When the reaction Zr(NMe2)* + 3 F* → Zr vacancy + ZrF3(NMe2)(g) at a top Zr atom (originally bonded to 6 F; already out on the surface, 6.4 Å from its lattice site) on fluorinated monoclinic ZrO2(-111) surface at a F coverage of 18.0 nm⁻² (for a reconstructed variant of the surface, lateral cell area 1.33 nm²) is calculated with r2SCAN+rVV10 (remark: not checked against measurements; includes a rearrangement of the surface; the surface has many rebuilt forms, and lower ones may exist; the surface is metastable, as it has a lower form), the desorption energy (E_des) of the etch product is 2.94 eV.